interstitial C atom in the vicinity of the a-Al2O3/a-InGaZn4O7 interface, 3.5 Å into the amorphous InGaZn4O7 from interface 2, bonded to 3 O at charge +4, bonded to 1 In + 2 O at charge +2 by hybrid DFT (HSE06) (remark: one site in one model; shallow levels aren't counted; includes a wider rearrangement of the stack) => stable charge with the Fermi level at the VBM of amorphous InGaZn4O7 4 e, stable charge with the Fermi level at the CBM of amorphous InGaZn4O7 2 e
a regular O atom (as a self-trapping site) near the interface of amorphous HfO2 on amorphous InGaZn4O7, 3.6 Å into the amorphous HfO2 from interface 2, at a site bonded to 3 Hf by hybrid DFT (HSE06) (remark: one site in one model; shallow levels aren't counted) => stable charge with the Fermi level at the VBM of amorphous InGaZn4O7 2 e, stable charge with the Fermi level at the CBM of amorphous InGaZn4O7 0.00 e